crystal  symmetry  system  theory  result
tetragonal TiCo2Al  No. 123  neutral Co-on-Ti antisite defect (CoTi), cell size N_atoms = 32  PBEsol  average outward displacement of the defect's nearest neighbors -0.018 Å; maximum atomic displacement in the host lattice 0.101 Å
PtPdSi2  Pmc21  neutral Pt vacancy, under -2% of biaxial strain in the (001) plane (on the ordered crystal's own axes), 32-atom cell  PBE  average outward displacement of the defect's nearest neighbors -0.111 Å; maximum atomic displacement in the host lattice 0.256 Å
Ti3Hf2C2N3  R3m  neutral Ti vacancy (site 3 of 3), 40-atom cell  PBEsol  average outward displacement of the defect's nearest neighbors 0.076 Å; maximum atomic displacement in the host lattice 0.093 Å
orthorhombic TiNbAl6  No. 65  neutral Al vacancy (VAl) (site 2 of 3), cell size N_atoms = 48  PBE  average outward displacement of the defect's nearest neighbors -0.045 Å; maximum atomic displacement in the host lattice 0.150 Å
trigonal Cd4Mg2S3Se3  No. 164  neutral Se vacancy (VSe) (site 2 of 2), cell size N_atoms = 36  PBE  average outward displacement of the defect's nearest neighbors 0.028 Å; maximum atomic displacement in the host lattice 0.035 Å
monoclinic Ge2BiSbTe5  No. 8  neutral Te vacancy (VTe) (site 4 of 5), cell size N_atoms = 36  PBEsol  average outward displacement of the defect's nearest neighbors -0.071 Å; maximum atomic displacement in the host lattice 0.738 Å
sphalerite zinc telluride  -  neutral Zn vacancy (VZn), cell size N_atoms = 32  r2SCAN  average outward displacement of the defect's nearest neighbors -0.151 Å; maximum atomic displacement in the host lattice 0.151 Å
CuPt-ordered Ga2AsSb  -  neutral As vacancy (VAs), cell size N_atoms = 28  PBEsol  average outward displacement of the defect's nearest neighbors -0.625 Å; maximum atomic displacement in the host lattice 2.361 Å
monoclinic lanthanum oxyselenide  No. 12  neutral O vacancy (VO), biaxial ε_∥ = +1% on (10-10), 30 atoms/cell  PBEsol  average outward displacement of the defect's nearest neighbors 0.114 Å; maximum atomic displacement in the host lattice 0.125 Å
cubic MgCdGa4O8  No. 216  neutral O vacancy (VO) (next to 1 Cd and 3 Ga), cell size N_atoms = 28  PBEsol  average outward displacement of the defect's nearest neighbors -0.130 Å; maximum atomic displacement in the host lattice 0.595 Å
scheelite-type zirconium silicate  -  neutral Si vacancy (VSi), cell size N_atoms = 24  PBE  average outward displacement of the defect's nearest neighbors 0.217 Å; maximum atomic displacement in the host lattice 0.226 Å
spinel MnIn2O4  -  neutral In-on-Mn antisite defect (InMn), cell size N_atoms = 28  PBEsol  average outward displacement of the defect's nearest neighbors 0.045 Å; maximum atomic displacement in the host lattice 0.045 Å
orthorhombic W2MoSi6  No. 69  neutral Si vacancy (VSi) (next to 1 Mo, 5 Si and 4 W), cell size N_atoms = 27  r2SCAN  average outward displacement of the defect's nearest neighbors -0.001 Å; maximum atomic displacement in the host lattice 0.110 Å
hP12-WB2  P63/mmc  neutral B vacancy (site 1 of 3), 48-atom cell  PBEsol  average outward displacement of the defect's nearest neighbors 0.004 Å; maximum atomic displacement in the host lattice 0.065 Å
monoclinic Sn4S5Se3  No. 6  neutral Se-on-Sn antisite defect (SeSn) (site 3 of 4), cell size N_atoms = 24  PBE+D3(BJ)  average outward displacement of the defect's nearest neighbors -0.026 Å; maximum atomic displacement in the host lattice 0.061 Å
orthorhombic SiSn  No. 44  neutral Sn-on-Si antisite defect (SnSi), cell size N_atoms = 32  PBE  average outward displacement of the defect's nearest neighbors 0.175 Å